Calculated properties

aluminum-doped Hf₀.₂₅Zr₀.₇₅O₂ in the polar Pca2_1 phase, Al on 6.25% of cation sites with compensating V_O on 1.56% of O sites (fully relaxed, single Zr₂₃Hf₇Al₂O₆₃ SQS) was studied in r2SCAN+rVV10 (remark: not checked against measurements), where its Hill bulk modulus, BH equals 200 GPa and its polycrystalline shear modulus in the Hill approximation equals 88 GPa. Within LDA, aluminum-doped Hf₀.₂₅Zr₀.₇₅O₂ in the polar Pca2_1 phase, Al on 12.5% of cation sites with compensating V_O on 3.12% of O sites (fully relaxed, single Zr₂₁Hf₇Al₄O₆₂ SQS) (remark: not checked against measurements; a more distorted form of the stress-free polar phase is lower) is found to have a Hill bulk modulus, BH of 202 GPa and a polycrystalline shear modulus in the Hill approximation of 84 GPa. ZrO₂:(Mg,Ta) in the polar Pca2₁ phase, on 6.25% and 12.5% of cation sites respectively (fully relaxed, single Zr₂₆Ta₄Mg₂O₆₄ SQS) was studied in LDA (remark: not checked against measurements), where its Hill bulk modulus, BH equals 212 GPa and its polycrystalline shear modulus in the Hill approximation equals 104 GPa. Within LDA, holmium-doped Hf₀.₅Zr₀.₅O₂ in the polar Pca2_1 phase, Ho on 18.8% of cation sites with compensating V_O on 4.69% of O sites (fully relaxed, single Hf₁₃Zr₁₃Ho₆O₆₁ SQS) (remark: not checked against measurements; the polar phase is strongly distorted; a more distorted form of the stress-free polar phase is lower) is found to have a Hill bulk modulus, BH of 200 GPa and a polycrystalline shear modulus in the Hill approximation of 80 GPa. Within LDA, HfO₂:(Y,W) in the polar Pca2₁ phase, on 6.25% and 3.12% of cation sites respectively (fully relaxed, single Hf₂₉Y₂WO₆₄ SQS) (remark: not checked against measurements) is found to have a Hill bulk modulus, BH of 230 GPa and a polycrystalline shear modulus in the Hill approximation of 115 GPa. ZrO₂ in the monoclinic P21/c phase, Y substituting on 6.25% of cation sites and H on 3.12% of anion sites (fully relaxed, single Zr₃₀Y₂O₆₂H₂ SQS) was studied in r2SCAN+rVV10 (remark: not checked against measurements), where its Hill bulk modulus, BH equals 183 GPa and its polycrystalline shear modulus in the Hill approximation equals 88 GPa. Within HSE06, HfO₂:(Sc,V) in the polar Pca2₁ phase, on 3.12% and 3.12% of cation sites respectively (fully relaxed, single Hf₃₀ScVO₆₄ SQS) (remark: not checked against measurements) is found to have a Hill bulk modulus, BH of 193 GPa and a polycrystalline shear modulus in the Hill approximation of 105 GPa. monoclinic ZrO₂, space group P21/c, with Mg on 6.25% and W on 6.25% of cation sites (fully relaxed, single Zr₂₈Mg₂W₂O₆₄ SQS) was studied in r2SCAN+rVV10 (remark: not checked against measurements), where its Hill bulk modulus, BH equals 162 GPa and its polycrystalline shear modulus in the Hill approximation equals 86 GPa.